When Cd3BeSe4 [P-43m] is calculated with r2SCAN and r2SCAN+rVV10, the high-frequency relative permittivity is 6.31, the ionic dielectric constant ε_ion is 3.30, the real part of the refractive index is 2.51, the birefringence Δn is 0.000, the reflectivity below the band gap is 0.185 and the electronic polarizability volume is 30.6 Å³ per formula unit.
We ran HSE06 on Eu2(CN2)Cl2 [#12] and found that its high-frequency relative permittivity is 3.39, its real part of the refractive index is 1.84, its birefringence Δn is 0.230, its reflectivity below the band gap is 0.088 and its electronic polarizability volume is 15.2 Å³ per formula unit.
We ran HSE06 on potassium hexafluoroiridate(IV) [#164] and found that its high-frequency relative permittivity is 2.28, its real part of the refractive index is 1.51, its birefringence Δn is 0.032, its reflectivity below the band gap is 0.041 and its electronic polarizability volume is 9.41 Å³ per formula unit.
We ran r2SCAN and HSE06 on CuV(PO4)2 [#11] and found that its high-frequency relative permittivity is 3.68, its ionic dielectric constant ε_ion is 6.06, its real part of the refractive index is 1.92, its birefringence Δn is 0.145, its reflectivity below the band gap is 0.099 and its electronic polarizability volume is 15.2 Å³ per formula unit.
When digallium tetrachloride [#52] is calculated with HSE06, the high-frequency relative permittivity is 3.32, the real part of the refractive index is 1.82, the birefringence Δn is 0.074, the reflectivity below the band gap is 0.085 and the electronic polarizability volume is 8.21 Å³ per formula unit.
When BaTaSbO6 [#163] is calculated with HSE06, the high-frequency relative permittivity is 3.37, the real part of the refractive index is 1.83, the birefringence Δn is 0.197, the reflectivity below the band gap is 0.087 and the electronic polarizability volume is 15.0 Å³ per formula unit.
When TlMo2O2Cl7 [Pmmn] is calculated with HSE06, the high-frequency relative permittivity is 3.51, the real part of the refractive index is 1.87, the birefringence Δn is 0.065, the reflectivity below the band gap is 0.093 and the electronic polarizability volume is 31.5 Å³ per formula unit.
We ran HSE06 on CuNi2(PO4)2 [#14] and found that its high-frequency relative permittivity is 3.20, its real part of the refractive index is 1.79, its birefringence Δn is 0.072, its reflectivity below the band gap is 0.080 and its electronic polarizability volume is 14.3 Å³ per formula unit.
When BaCaPtO3 [C2/m] is calculated with r2SCAN, the high-frequency relative permittivity is 5.67, the ionic dielectric constant ε_ion is 11.1, the real part of the refractive index is 2.38, the birefringence Δn is 0.311, the reflectivity below the band gap is 0.167 and the electronic polarizability volume is 13.5 Å³ per formula unit.
When La2TeS2 [#164] is calculated with r2SCAN and r2SCAN+rVV10, the high-frequency relative permittivity is 6.73, the ionic dielectric constant ε_ion is 8.09, the real part of the refractive index is 2.59, the birefringence Δn is 0.007, the reflectivity below the band gap is 0.197 and the electronic polarizability volume is 23.6 Å³ per formula unit.
When Cu2HgSiS4 [#121] is calculated with r2SCAN, the high-frequency relative permittivity is 8.34, the ionic dielectric constant ε_ion is 4.70, the real part of the refractive index is 2.89, the birefringence Δn is 0.149, the reflectivity below the band gap is 0.236 and the electronic polarizability volume is 26.0 Å³ per formula unit.
When Ba3CrZr2O9 [#12] is calculated with HSE06, the high-frequency relative permittivity is 4.87, the real part of the refractive index is 2.21, the birefringence Δn is 0.084, the reflectivity below the band gap is 0.141 and the electronic polarizability volume is 27.9 Å³ per formula unit.
We ran r2SCAN and r2SCAN+rVV10 on Zn(dca)2 [#62] (remark: has imaginary modes) and found that its high-frequency relative permittivity is 2.76, its ionic dielectric constant ε_ion is 1.42, its real part of the refractive index is 1.66, its birefringence Δn is 0.296, its reflectivity below the band gap is 0.062 and its electronic polarizability volume is 14.5 Å³ per formula unit. Measurements on Zn(N(CN)2)2 (phase not stated) find a refractive index of 1.698 (single crystal, at 589 nm, middle principal value).
We ran HSE06 on SiSeS [#46] and found that its high-frequency relative permittivity is 4.19, its real part of the refractive index is 2.05, its birefringence Δn is 0.379, its reflectivity below the band gap is 0.118 and its electronic polarizability volume is 9.76 Å³ per formula unit.
We ran HSE06 on Na3OsO4(OH)2 [#11] and found that its high-frequency relative permittivity is 2.98, its real part of the refractive index is 1.73, its birefringence Δn is 0.097, its reflectivity below the band gap is 0.071 and its electronic polarizability volume is 13.0 Å³ per formula unit.
We ran HSE06 on Cu2Ga2TeS3 [#5] and found that its high-frequency relative permittivity is 7.29, its real part of the refractive index is 2.70, its birefringence Δn is 0.019, its reflectivity below the band gap is 0.211 and its electronic polarizability volume is 26.6 Å³ per formula unit.